Computed values

a-SiO2 slab with 4.1 surface OH per nm², (ethylcyclopentadienyl)(pyrrolyl)ruthenium adsorbed on a full inhibitor layer of acetic acid (bound by AcOH + OH* → C2H3O2* + H2O; 3.4 per nm²), 1.45 nm² cell / transition-state theory on optB88-vdW//r2SCAN+rVV10 (remark: not checked against measurements; one patch of a glass that a learned potential made; the slab has a lower form; with estimated vibrations) / Arrhenius activation energy for molecular desorption (250 °C) 0.86 eV / log10 of the rate constant for non-dissociative desorption in s⁻¹ at 150 °C 7.7 / log10 of the rate constant for non-dissociative desorption in s⁻¹ at 250 °C 9.7 / log10 of the rate constant for non-dissociative desorption in s⁻¹ at 350 °C 11.0